r²SCAN run on tetragonal NaMn2AsS (I4mm) finished: energy of formation = -0.8 eV per atom
r²SCAN run on tetragonal UPd5Al2 (I4/mmm) finished: energy of formation = -0.8 eV per atom
r²SCAN run on rhombohedral Na7Mn2Cl8F3 (R-3m) finished: energy of formation = -2.2 eV per atom
PBE run on Cs2BaEuBr6 (P21/c) finished: energy of formation = -2.0 eV per atom